Computed values

Task: estimate the HSE03 result for AgAl (Pm-3m) (remark: doubtful).
Answer: N(E) within ~0.4 eV of E$_F$ 0.408 states/eV per atom

Q: What does HSE give for AgCu$_4$Al$_3$ (Pmma, #51)?
A: The N(E) within ~0.4 eV of E$_F$ is 0.197 states/eV per atom.

Task: estimate the HSE result for Ce replacing La (CeLa) in LaPd$_7$ (Fm$\bar{3}$m, #225) (1 in 4).
Answer: N(E) within ~0.4 eV of E$_F$ 0.653 states/eV per atom

Q: What does r²SCAN give for Fe replacing Ir (FeIr) in MnIrCoGe (F$\bar{4}$3m, #216) (1 in 8)?
A: The N(E) within ~0.4 eV of E$_F$ is 0.331 states/eV per atom, the spin polarization around the Fermi energy is 61.30 %, the cell spin magnetic moment is 39.3 Bohr magnetons and the largest single-site spin moment (m$_{max}$) is 3.477 Bohr magnetons.

Task: estimate the rMS-RPBEl result for A15 Ta3Au (Pm-3n).
Answer: N(E) within ~0.4 eV of E$_F$ 1.109 states/eV per atom

Q: What does r²SCAN give for Nb replacing Ta (NbTa) in Ti$_7$TaC$_4$ (R3m, #160) (1 in 4)?
A: The N(E) within ~0.4 eV of E$_F$ is 0.541 states/eV per atom.

Task: estimate the r²SCAN result for neutral Zn on the Pt site (ZnPt) (5-fold site) in Ba$_2$Pt$_3$ZnSi$_4$ (P$\bar{4}$m2, #115) (30-atom cell).
Answer: N(E) within ~0.4 eV of E$_F$ 0.417 states/eV per atom

Task: estimate the rVV10 result for Zr$_2$Sn$_3$S$_5$Se$_5$ (P1, #1).
Answer: N(E) within ~0.4 eV of E$_F$ 0.244 states/eV per atom

Task: estimate the HSE result for YRhPt (Imma).
Answer: N(E) within ~0.4 eV of E$_F$ 0.606 states/eV per atom

Q: What does r²SCAN give for TaRh2Ni (I4/mmm)?
A: The N(E) within ~0.4 eV of E$_F$ is 0.980 states/eV per atom.

Q: What does HSE give for A15 V$_3$Ge?
A: The N(E) within ~0.4 eV of E$_F$ is 0.881 states/eV per atom.

Task: estimate the rMS-RPBEl result for neutral Sc on the La site (ScLa) in LaScAgGa (F$\bar{4}$3m, #216) (32-atom cell).
Answer: N(E) within ~0.4 eV of E$_F$ 0.822 states/eV per atom

Task: estimate the GGA-PBEsol result for a neutral vacant Ag site (VAg) (site 2 of 3) in MgSc$_4$Ag$_5$ (P4/mmm, #123) (40-atom cell).
Answer: N(E) within ~0.4 eV of E$_F$ 0.920 states/eV per atom

Q: What does GGA-PBEsol give for a neutral Hf vacancy (site 3 of 3) in Hf5TaRu6 (Immm) (24-atom cell)?
A: The N(E) within ~0.4 eV of E$_F$ is 0.286 states/eV per atom.

Task: estimate the SCAN result for a neutral Rh interstitial in Ca2RuRh3Si4 (P-4m2) (30-atom cell).
Answer: N(E) within ~0.4 eV of E$_F$ 0.365 states/eV per atom

Task: estimate the vdW-DF3-opt1 result for Li replacing Al (LiAl) in purple plague (gold dialuminide) (Fm$\bar{3}$m, #225) (1 in 32) (remark: doubtful).
Answer: N(E) within ~0.4 eV of E$_F$ 0.350 states/eV per atom